Within r2SCAN with half a core hole, an O atom (neighbours Zn at 1.86 Å (which has 4 O), Zn at 1.89 Å (4 O), In at 2.10 Å (6 O)) in amorphous In-Ga-Zn oxide (In:Ga:Zn = 2:1:2) (defect-free, quenched sample 6, 1 eV broadening, energy scale calibrated to ZnO's measured peak) (remark: such values missed their lab check; a learned potential made the glass) is found to have an onset of the O K-edge absorption (where the cross-section reaches 0.25 Mb) of 531.26 eV, a centroid of the O K-edge absorption (over 528 to 548 eV) of 538.84 eV, a peak energy of the O K-edge absorption (1st of 3 peaks) of 533.7 eV, a peak energy of the O K-edge absorption (2nd of 3 peaks) of 538.3 eV and a peak energy of the O K-edge absorption (3rd of 3 peaks) of 546.8 eV.

Within PBEsol ΔSCF on r2SCAN+rVV10 geometries, an N atom (bonded to 3 C, and to Cu of the surface) of intact adsorbed (3-dimethylaminopropyl)dimethylindium on adsorbate-free Cu (111) facet (adsorbed at an areal density of 1.14/nm²) (remark: not checked against measurements; partly dissociated, with a bond stretched by over 18%; at best metastable, as a reacted form is lower) is found to have a core-level N 1s binding-energy shift (relative to N bonded to 3 C and In in gaseous InMe2(dmp), after adding the adsorbate-free surface's work function) of -1.07 eV.

Within r²SCAN, F on N's site with added H near the interface of Al2O3 on GaN(0001) (Al2O3/GaN interface 1, gallium-polar (0001) orientation of the GaN, 0.4 Å into the GaN) (remark: one site in one model; one charge is only metastable; includes a wider rearrangement of the stack; the same calculation in HSE06 missed its lab check) is found to have a transition level above valence band of GaN (+1/0) of 2.86 eV and a transition level above valence band of GaN (+1/-1) of 2.42 eV.

Within harmonic transition-state theory on RPBE//rev-vdW-DF2, the reaction Al(Me-amd)Cl2* → Al(Me-amd)Cl* + Cl* on Al-terminated Ni2Al3(10-11) (Me-amd: N,N'-dimethylacetamidinate) (remark: the barrier may be far too high, as the path may not begin at the reactant's lowest pose) is found to have a log10 of the forward rate constant in s⁻¹ (200 °C) of 12.2, a log10 of the forward rate constant in s⁻¹ (300 °C) of 12.6, a log10 of the forward rate constant in s⁻¹ (400 °C) of 12.8, a log10 of the backward rate constant in s⁻¹ (300 °C, per site at unit coverages) of 5.7 and a log10 of the reaction probability per collision from the gas (300 °C) of -2.7.

The 11 O atoms (those within 4 Å of the defect) at an O vacancy (charge +2; the missing O was bonded to 2 In and 1 Ga; nearest metals In at 1.9 Å, In at 2.3 Å, Ga at 2.6 Å, Ga at 3.1 Å and In at 3.2 Å) in amorphous indium-gallium oxide (1:1 In:Ga) was studied in r²SCAN (remark: not checked against measurements; a learned potential made the glass; without the cell's charged background, about 0.2 eV higher per unit of positive charge), where its mean initial-state O 1s binding-energy shift (relative to the same atoms without the defect) equals 0.14 eV.

Within DD-r2SCAN, Bi on Ge's site next to S on Ge's site in diamond-cubic Ge in Fd-3m (in its lowest form at each charge) is found to have a relaxation volume (charge +1, Fermi level at the valence band top) of 15.9 Å³, a relaxation volume (charge +1, Fermi level at the conduction band bottom) of 23.7 Å³, a slope of the formation energy with tensile biaxial strain in the (001) plane (charge +1, Fermi level at the valence band top) of -96 meV/%, a slope of the formation energy with tensile strain under uniaxial stress along [110] (charge +1, Fermi level at the valence band top, minimum over orientations) of -84 meV/% and a slope of the formation energy with tensile strain under uniaxial stress along [110] (charge +1, Fermi level at the valence band top, maximum over orientations) of -10 meV/%.

a 4-atom Bi cluster on bare GaN(10-10) (lowest form found, unreacted with the surface) was studied in HSE06+D3(BJ)//r2SCAN+rVV10 (remark: the same calculation in r2SCAN+rVV10 missed its lab check), where its binding energy per atom against isolated adatoms (positive if bound) equals 0.95 eV, its binding energy per atom against free atoms (positive if bound) equals 3.25 eV and its energy to split into adsorbed clusters of 2 and 2 atoms equals 0.92 eV.

Vanadium incorporated on the Al sublattice in rhombohedral perovskite LaAlO3 (each chemical potential set to the energy per atom of the pure element) was studied in HSE (remark: a hybrid suits this metal reservoir poorly; not checked against measurements), where its formation energy with Fermi level in mid gap equals 1.09 eV, its most stable charge with Fermi level in mid gap equals 0.00 e, its formation energy with Fermi level at valence band top (charge +2) equals -3.27 eV, its formation energy with Fermi level at valence band top (charge +1) equals -1.64 eV, its formation energy with Fermi level at valence band top (charge 0) equals 1.09 eV and its formation energy with Fermi level at valence band top (charge -1) equals 5.38 eV.

Within PBE0-D3(BJ) on r2SCAN+rVV10 geometries, the reaction Ge-Se + NH3 → Ge-NH2 + H-Se of one molecule with one Ge-Se bond in amorphous GeSe2 (at one 2.35 Å bond picked as typical, with the attacked Ge bonded to 4 Se, and the leaving Se to 2 Ge at an angle of 107° to the bond) (remark: not checked against measurements; a learned potential made the glass) is found to have an energy of the molecule beside the bond before it reacts (relative to the free gas and the empty glass) of -0.16 eV.

The reaction Al* + F* + SiBr4(g) → AlBr* + SiFBr3(g) at a top Al atom (originally bonded to 3 F and 3 O) on F-terminated α-Al2O3(0001) (10.2 F/nm²) (rebuilt surface, 1.37 nm² simulation cell) was studied in rev-vdW-DF2//r2SCAN+rVV10 (remark: not checked against measurements; the surface has many rebuilt forms, and lower ones may exist), where its reaction energy of the ligand's uptake equals -0.50 eV.

S-adsorbed Si(100) (θ = 1.7 S/nm², clean starting surface: p(2×2), buckled dimers) (1.18 nm² surface cell) was studied in rev-vdW-DF2//r2SCAN+rVV10 (remark: r2SCAN+rVV10 missed its lab check on level shifts), where its shift of the vacuum level from the unmodified surface (against the potential deep in the slab) equals 0.14 eV.

β-Si3N4(0001) with 6.0 NH2 and 6.0 NH per nm², after adsorbing 0.7 HF per nm² (1.50 nm² surface cell) was studied in r2SCAN+rVV10, where its highest occupied level of the slab's upper half (relative to vacuum) equals -4.64 eV and its lowest unoccupied level of the slab's upper half (relative to vacuum) equals -0.62 eV.